| formula | system | functional | result |
|---|---|---|---|
| 4H-CSi | Be(Si), 4H polytype, charge 0, spin 1, on the hexagonal site of Si, about Cs symmetry, nucleus: C with 4 Si at 1.89 to 1.91 Å, 3.01 Å from the atom with the most spin, mean of 2 alike | PBEsol on HSE06 geometries | ¹³C isotropic hyperfine parameter a_iso 3.05 MHz; dipolar part of the ¹³C hyperfine interaction, (A∥ − A_iso)/2 2.91 MHz; site spin magnetisation (Voronoi-cell integration) 0.057 electrons |
| diamond (C) | Ag(C), charge +1, spin 1, about C3v symmetry, nucleus: C with 4 C at 1.52 to 1.55 Å, 2.27 Å from the atom with the most spin, mean of 6 alike | HSE06 | ¹³C isotropic hyperfine parameter a_iso 16.7 MHz; dipolar part of the ¹³C hyperfine interaction, (A∥ − A_iso)/2 2.39 MHz; site spin magnetisation (Voronoi-cell integration) 0.036 electrons; s-orbital spin population in the atom's PAW sphere 0.005 electrons; p-projected spin magnetization within the atom's PAW sphere 0.022 electrons |